Calculated properties

compound, theory, remark, thermochemical reaction threshold ΔE(0 K) [eV]
the gas-phase dissociative ionization e⁻ + SiHFBr → SiFBr + H⁺ + 2 e⁻, PBE0-D3(BJ)//ωB97X-D3(BJ), not checked against measurements, 15.60
the gas-phase dissociative electron attachment e⁻ + Mo(NtBu)(NMe2) → Mo(NMe2) + NtBu⁻, r2SCAN-D4//ωB97X-D3(BJ), not checked against measurements, 4.33